Simulation summary

thermal-mode ALD Mo on Mo(110) (precursor: Mo(PF3)6, co-reactant: HCHO), doses: 10 Pa for 2 s then 100 Pa for 10 s, with 5 s purges | a mean-field microkinetic model on RPBE//rev-vdW-DF2 (worse than guessing on published processes) (remark: this model missed its lab check; saturation is unsure, as dense layers rebuild the surface; no growth of Mo, with solid C favoured; that may be false, as this functional puts deposition too far uphill) | net Mo loading per cycle at T = 100 °C: 0.00 atoms/nm² | net Mo loading per cycle at T = 200 °C: 0.00 atoms/nm² | net Mo loading per cycle at T = 300 °C: 0.00 atoms/nm² | net Mo loading per cycle at T = 400 °C: 0.00 atoms/nm²
thermal ALD of Mo3Si on Si-terminated Mo3Si(110) from MoF5, then SiH2I2, doses: 10 Pa for 2 s then 100 Pa for 10 s, with 5 s purges | a mean-field microkinetic model on optB88-vdW//rev-vdW-DF2 (worse than guessing on published processes) (remark: this model missed its lab check; growth from the precursor alone may be false; some by-products' volatility is assumed; saturation is unsure, as dense layers rebuild the surface; self-limited growth, off the film's composition) | net Mo loading per cycle at T = 100 °C: 1.7 atoms/nm² | net Si loading per cycle at T = 100 °C: 3.4 atoms/nm²
thermal atomic layer deposition of MoSi2 from MoCl4 followed by SiH3N(CH3)2 on the Si-terminated (112) surface of tetragonal MoSi2, doses: 10 Pa for 2 s then 100 Pa for 10 s, with 5 s purges | a mean-field microkinetic model on rev-vdW-DF2 (worse than guessing on published processes) (remark: this model missed its lab check; some by-products' volatility is assumed; saturation is unsure, as dense layers rebuild the surface; self-limited growth) | net Mo loading per cycle at T = 200 °C: 0.66 atoms/nm² | net Si loading per cycle at T = 200 °C: 1.2 atoms/nm²